DFT results

Within DFT-PBEsol, Mn2AsP (Pmc21) (1 + 1 superlattice) is found to have a formation energy from the elements of -0.50 eV atom⁻¹.
A 2D form of In2GaSe4 (bilayer, parallel stacking, Se over In) was studied in DFT (LDA), where its electronic density of states near the Fermi level (within about 0.2 eV) equals 0.443 states/eV per atom.
Al2AsP (P-4m2) (1/1 superlattice) was studied in MACE-MPA-0 (machine-learned potential), where its mean atomic volume equals 21.9 Å³/atom.
PdCoSi2 (Pmmn) was studied in DFT-PBEsol, where its theoretical density equals 7.355 g/cm^3, its mean nearest-neighbor separation equals 2.358 Å, its a equals 3.015 Å, its lattice constant b equals 3.400 Å, its length of lattice vector c equals 9.759 Å and its mean interatomic distance between cobalt and its 10 nearest neighbouring atoms equals 2.564 Å.